Simulation summary

## otherwise bare Ge(001)-(2×1), reaction Br* + H* → HBr(g) (recombinative desorption) at the two atoms of one dimer (Ge-Br and Sn-H), 2.56 nm² surface cell
transition-state theory on RPBE//r2SCAN+rVV10 results
remark: r2SCAN+rVV10 missed its lab check on barriers
common logarithm of the reaction rate constant over the barrier (s⁻¹) at T = 300 °C: 2.7
common logarithm of the reaction rate constant over the barrier (s⁻¹) at T = 400 °C: 4.2
common logarithm of the reaction rate constant over the barrier (s⁻¹) at T = 500 °C: 5.4

## CH3O on CO/Mo(110) at a precoverage of 7.1 CO/nm², surface cell area 1.12 nm²
optB88-vdW//rev-vdW-DF2 results
remark: the same calculation in rev-vdW-DF2 missed its lab check on clean surfaces
E_form (ref. CH4(g), H2O(g), H2(g)): -0.69 eV
ΔE_ads relative to the clean surface (positive = weaker adsorption): -0.06 eV